Within ωB97M-V/SMD//B3LYP-D4, the reaction of Si(OH)3–OSi(OH)2F (model compound for SiO2) with HF and the H3O⁺ ion that cleaves the Si–O linkage in water (1 M pre-complexed etchant, +3 explicit H2O, associative route) (remark: this method missed its lab check) is found to have an electronic energy of the product complex relative to the isolated reactants of -71.2 kJ mol⁻¹. Within rev-vdW-DF2, CH3N(CH2)CH2CH2N(CH3)CH3 transfer from adsorbed Ni(CH3N(CH2)CH2CH2N(CH3)CH3)Cl2 to the Al-terminated Ni2Al3(10-11) surface to leave adsorbed NiCl2 (remark: this method missed its lab check) is found to have a barrier height from the adsorbed reactant to the transition state of 0.57 eV. A Co substitutional on B in cubic BN (charge -1, spin 3/2, about Td symmetry, nucleus: B with 4 N at 1.50 to 1.58 Å, 2.59 Å from the atom with the most spin, mean of 12 alike) was studied in DD-PBE0 on HSE06 geometries, where its isotropic ¹¹B hyperfine coupling constant equals 0.34 MHz, its ¹¹B anisotropic hyperfine constant b (A∥ = a + 2b) equals 1.22 MHz, its boron-11 quadrupole coupling constant (QCC) equals -0.62 MHz and its integrated spin magnetization in the atom's Voronoi volume equals 0.008 electrons. Within r²SCAN+rVV10 with HSE06 band edges, Ir on Mg's site in Mg3CdTe4 [P-43m] (an ordered alloy) is found to have a highest thermodynamically stable charge state of 2 e and a lowest value of q among the stable charge states of -1 e. Within r²SCAN+rVV10, the reaction Zn(C2H5)2(g) → ZnC2H5* + C2H5* (dissociative adsorption; ZnC2H5 goes to the As atom and C2H5 to the In atom) at a threefold atom at the trench's edge and the dimer atom that it bears (bare In and bare As) on clean (001) surface of InAs in the β2(2×4) structure (lateral cell area of 2.96 nm²) (remark: not checked against measurements) is found to have a reactant adsorption energy (negative if bound) of -1.09 eV and a reaction energy ΔE, separated reactants → product of -1.21 eV. Within LAK on r²SCAN geometries, an In atom (bonded to 5 O; 3.89 Å from the defect) at an O vacancy (charge +2; the missing O was bonded to 2 In and 1 Ga; nearest metals Ga at 1.8 Å, In at 2.0 Å, In at 2.5 Å, In at 3.4 Å and Zn at 3.5 Å) in amorphous In-Ga-Zn-O (In:Ga:Zn = 3:1:1) (remark: such values missed their lab check, which had only other elements; a learned potential made the glass; includes a lasting rearrangement of the glass) is found to have a C_Q(¹¹⁵In) of 199 MHz. H interstitial in amorphous SnO2 (charge +1, H bonded to an O whose Sn neighbours lie at 2.08 and 2.16 Å, next O at 2.02 Å from the H) was studied in DFT-r2SCAN (remark: a learned potential made the glass; this method's wavenumbers just missed their lab check), where its O-H stretching frequency in the harmonic approximation equals 3560 cm^-1, its length of the O–H bond equals 0.975 Å and its Bader charge of H equals 0.62 e. Cl on S's site beside Cl on S's site in the same plane in free-standing monolayer 2H-MoS2 was studied in dielectric-dependent range-separated hybrid r²SCAN (remark: a charge is only barely stable), where its favoured charge state q for E_F in the middle of the gap equals 1 e, its q_max (stable charge states) equals 2 e and its smallest stable q (signed) equals -1 e.